Relaxed structures from a DFT study of a vacancy of Se next to a vacancy of Zn in ZnSe (F-43m)

They can include metastable forms, forms that only their symmetry keeps from distorting, and reference structures, such as a clean host or a free molecule. Many lattices were held, and may come from another functional. Learned potentials proposed many of the starting structures, and made any amorphous part.

A supercell with the defect (107 Se and 107 Zn atoms), relaxed in r2SCAN:
214
Lattice="0 16.9995 0 -16.9995 0 0 0 0 16.9995" pbc="T T T"
Zn -11.353 5.647 0.003
Zn -0.011 11.303 0.011
Zn -5.696 16.988 0.011
Zn -14.252 2.748 0.068
Se -15.698 1.301 1.327
Se -9.924 1.421 1.413
Se -4.257 1.459 1.364
Se -12.768 4.231 1.405
Se -1.412 4.244 1.412
Se -7.095 4.261 1.406
Se -15.578 7.075 1.413
Se -9.923 7.076 1.411
Se -4.249 7.079 1.419
Se -12.738 9.905 1.406
Se -7.091 9.908 1.421
Se -1.412 9.887 1.412
Se -15.54 12.743 1.364
Se -4.254 12.745 1.434
Se -9.92 12.75 1.419
Se -12.756 15.588 1.412
Se -7.112 15.588 1.412
Zn -14.178 0.12 2.722
Zn -16.88 2.821 2.722
Zn -8.524 0.016 2.841
Zn -11.347 2.845 2.827
Zn -5.687 2.859 2.818
Zn -2.817 5.65 2.817
Zn -14.154 5.653 2.828
Zn -8.506 5.673 2.835
Zn -16.983 8.475 2.841
Zn -11.327 8.494 2.835
Zn -5.664 8.493 2.829
Zn -14.14 11.312 2.818
Zn -8.506 11.335 2.829
Zn -2.813 11.286 2.813
Zn -11.35 14.182 2.817
Zn -5.713 14.186 2.814
Zn -3.151 0.372 3.15
Zn -16.627 13.849 3.151
Se -12.746 1.417 4.248
Se -7.079 1.419 4.246
Se -4.244 4.246 4.244
Se -15.583 4.253 4.248
Se -9.915 4.251 4.249
Se -12.748 7.084 4.249
Se -1.419 7.079 4.249
Se -15.58 9.92 4.246
Se -4.246 9.921 4.246
Se -12.754 12.755 4.244
Se -7.079 12.754 4.246
Se -9.92 15.581 4.249
Se -1.364 1.459 4.257
Se -7.08 7.085 4.25
Se -9.914 9.919 4.251
Se -1.434 12.745 4.254
Se -15.54 15.636 4.257
Se -4.254 15.565 4.254
Zn -11.333 0.008 5.661
Zn -5.693 0.006 5.694
Zn -14.161 2.838 5.652
Zn -8.502 2.838 5.669
Zn -2.818 2.859 5.688
Zn -16.991 5.666 5.661
Zn -11.337 5.662 5.667
Zn -5.663 5.662 5.663
Zn -14.161 8.497 5.67
Zn -8.5 8.5 5.67
Zn -2.829 8.493 5.665
Zn -16.993 11.306 5.694
Zn -11.338 11.336 5.663
Zn -5.663 11.337 5.663
Zn -14.14 14.182 5.688
Zn -8.506 14.17 5.665
Zn -2.813 14.186 5.714
Zn -0.011 16.988 5.696
Se -15.58 1.419 7.078
Se -9.915 1.419 7.083
Se -4.246 1.419 7.079
Se -12.751 4.249 7.085
Se -7.082 4.252 7.082
Se -1.406 4.261 7.095
Se -15.58 7.084 7.083
Se -9.915 7.084 7.082
Se -4.25 7.085 7.081
Se -12.747 9.918 7.082
Se -7.077 9.922 7.077
Se -1.42 9.908 7.091
Se -9.914 12.749 7.081
Se -15.58 12.753 7.079
Se -4.246 12.753 7.079
Se -12.738 15.593 7.095
Se -7.091 15.579 7.091
Se -1.412 15.587 7.113
Zn -14.171 0.006 8.511
Zn -8.511 0.008 8.511
Zn -2.84 0.016 8.525
Zn -16.994 2.829 8.511
Zn -11.338 2.831 8.505
Zn -5.669 2.838 8.502
Zn -14.168 5.662 8.505
Zn -8.502 5.669 8.502
Zn -2.834 5.673 8.506
Zn -16.992 8.488 8.511
Zn -11.33 8.497 8.502
Zn -5.67 8.5 8.5
Zn -14.161 11.33 8.502
Zn -8.5 11.329 8.5
Zn -2.829 11.335 8.506
Zn -16.983 14.159 8.525
Zn -11.327 14.165 8.506
Zn -5.664 14.17 8.506
Se -12.753 1.42 9.923
Se -7.083 1.419 9.915
Se -1.413 1.421 9.925
Se -15.58 4.246 9.923
Se -9.917 4.25 9.917
Se -4.249 4.251 9.915
Se -12.749 7.083 9.917
Se -7.082 7.084 9.916
Se -1.411 7.076 9.923
Se -15.58 9.917 9.915
Se -9.915 9.917 9.916
Se -4.25 9.919 9.915
Se -7.08 12.749 9.915
Se -12.748 12.75 9.915
Se -1.419 12.75 9.92
Se -15.578 15.587 9.925
Se -9.923 15.589 9.923
Se -4.249 15.581 9.92
Zn -5.661 0.008 11.333
Zn -8.505 2.831 11.338
Zn -2.827 2.845 11.347
Zn -11.341 5.658 11.341
Zn -5.667 5.662 11.337
Zn -14.168 8.495 11.338
Zn -8.502 8.497 11.33
Zn -2.834 8.494 11.327
Zn -16.991 11.339 11.334
Zn -11.337 11.332 11.338
Zn -5.663 11.336 11.338
Zn -14.154 14.172 11.347
Zn -8.506 14.165 11.327
Zn -2.817 14.182 11.35
Zn -16.989 0.01 11.36
Zn -14.184 2.815 11.36
Zn -0.002 5.647 11.353
Zn -11.353 16.997 11.353
Se -4.248 1.417 12.746
Se -9.917 7.083 12.749
Se -4.249 7.084 12.748
Se -7.082 9.918 12.747
Se -1.406 9.905 12.738
Se -15.583 12.752 12.746
Se -9.915 12.75 12.748
Se -7.095 15.593 12.738
Se -15.588 1.412 12.777
Se -9.923 1.42 12.753
Se -12.755 4.244 12.755
Se -7.085 4.249 12.751
Se -1.404 4.231 12.768
Se -15.58 7.077 12.754
Se -12.751 9.915 12.751
Se -4.244 12.755 12.754
Se -12.768 15.595 12.768
Se -1.412 15.588 12.756
Zn -2.818 11.312 14.14
Zn -5.688 14.182 14.14
Zn -8.51 0.006 14.171
Zn -2.722 0.12 14.178
Zn -11.36 2.815 14.185
Zn -5.652 2.839 14.161
Zn -14.184 5.639 14.184
Zn -8.505 5.662 14.169
Zn -2.827 5.653 14.154
Zn -16.994 8.489 14.171
Zn -11.338 8.495 14.169
Zn -5.67 8.497 14.161
Zn -14.161 11.348 14.161
Zn -8.502 11.33 14.162
Zn -11.347 14.172 14.154
Zn -16.88 14.278 14.179
Zn -0.068 2.748 14.252
Zn -14.251 16.931 14.252
Se -1.364 12.743 15.541
Se -4.257 15.636 15.54
Se -12.777 1.412 15.588
Se -7.078 1.419 15.58
Se -15.588 4.222 15.588
Se -9.923 4.246 15.58
Se -4.248 4.253 15.583
Se -12.753 7.077 15.58
Se -7.083 7.084 15.581
Se -1.413 7.075 15.578
Se -15.58 9.922 15.581
Se -9.915 9.916 15.581
Se -4.246 9.92 15.58
Se -12.746 12.751 15.583
Se -7.079 12.753 15.58
Se -9.924 15.587 15.579
Se -1.326 1.301 15.698
Se -15.698 15.673 15.698
Zn -3.151 13.849 16.627
Zn -2.721 2.821 16.88
Zn -14.178 14.278 16.88
Zn -11.359 0.01 16.989
Zn -8.51 2.829 16.994
Zn -16.989 5.64 16.989
Zn -5.66 5.666 16.991
Zn -14.171 8.489 16.994
Zn -8.511 8.488 16.992
Zn -2.84 8.475 16.983
Zn -11.333 11.339 16.991
Zn -5.693 11.306 16.993
Zn -8.524 14.159 16.984
